Calculated properties

SrMgPtGa2(1 0 0) surface (Imm2), 6.5 Å slab by TM => work function 3.48 eV
La3NPSb(0 0 1) surface (P21/m), 9.2 Å slab by DFT (PBEsol) => work function 2.91 eV
WIr2Al(1 1 0) surface (P4/mmm), 8.0 Å slab by DFT (PBEsol) => work function 4.92 eV
AgCu2Sn4, (10-11)-oriented film, film thickness ~7 Å, plane indexed on the ordered lattice, Bi replacing the outermost Sn atoms by optB86b-vdW => work function 4.32 eV